Simulation summary

| Compound | Symmetry | System | Functional | Remark | Result |
|---|---|---|---|---|---|
| a-Ga-Zn-O (cation ratio Ga:Zn = 1:2) | - | Zn atom (bonded to 4 O at 1.92 to 1.96 Å), sample 3, generated by quenching, no defect introduced | HSE06 on r²SCAN geometries | such values missed their lab check; a learned potential made the glass | ⁶⁷Zn C_Q 20.8 MHz |
| vitreous GeS2 | - | one triplet O2 molecule | PBE0-D3(BJ) on r²SCAN+rVV10 geometries | not checked against measurements; a learned potential made the glass; the search can miss sites where the gas takes an electron or reacts | binding energy at the deepest site in the host (free gas as zero, negative if bound, median across 5 cells) -0.17 eV |
| Al(CH3CH(CH2)CH3)Cl2 adsorbed on Al-terminated Ni2Al3(10-11) | - | - | rev-vdW-DF2 | - | change in zero-point vibrational energy (ZPVE) upon adsorption 0 eV; sum of net atomic Bader charges over the adsorbate -1.28 e; change in work function due to adsorption of one adsorbate per 1.21 nm² 0.16 eV; wavenumber of the stiffest harmonic adsorbate mode 3000 cm-1 |
| platinum dialuminide | Fm-3m | Cl_{i}, ground-state site, Cl displaces host Pt from its site, 8-fold Al coordination, ejected Pt off the lattice, Cl supplied by HCl, H2 released | RPBE on rescaled r²SCAN geometries | not checked against measurements; the lowest interstitial has a host atom off its site, which may take a high barrier to reach; in the undisturbed crystal it would dissolve less, bind to vacancies much more strongly and perhaps move faster | solution energy without ZPE correction 1.75 eV; ZPE-corrected solution energy (ZPE from r2SCAN) 1.72 eV |
| bilayer of H-MoSTe (Te-Mo-S from the bottom) on H-MoSTe (S-Mo-Te from the bottom) in AbA BaB stacking | - | stacking notation starts at the bottom, capitals mark anions | r²SCAN+rVV10 | not checked against measurements | VBM at Γ relative to the vacuum level above -6.059 eV; share of the VBM partial charge density in layer 1 from the bottom 50 %; share of the VBM partial charge density in layer 2 from the bottom 50 %; CBM at 0.59 of Γ→K vs. vacuum (top surface) -5.066 eV; CBM weight on layer 1 from the bottom 50 %; CBM weight on layer 2 from the bottom 50 % |
| diamond(111), with one H on each top C atom, after adsorbing 2.3 H per nm² | - | removal of one surface atom as CH2(g), periodic surface cell, 0.88 nm² in area | r²SCAN+rVV10 | not checked against measurements; a rebuilt layer, which a real surface needn't reach; an upper bound | lowest-energy removal cost among the sites examined, any ligands taken off the surface 5.50 eV |
| titanium silicon carbide | P6_3/mmc | Be_{C} | r2SCAN | not checked against measurements | dissolution energy of Be with bulk Be and diamond as reference states 3.85 eV |
| Si3Ge (P-4m2) with Pb on 4.17% of the Si sites (1.5×10²¹ cm⁻³) | - | ordered alloy, periodic array of neutral dopants, site beside 2 Si and 2 Ge, at the undoped r2SCAN lattice, site symmetry mm2, no spin-orbit coupling | r2SCAN | not checked against measurements; another form is close in energy, and other methods may prefer it | conduction valley energy at k = 0.33·Z (from Γ) relative to the CBM in the undoped host 0.189 eV; doping-induced change in the energy of the conduction valley at 0.33 of the way along Γ→Z relative to the CBM -0.023 eV |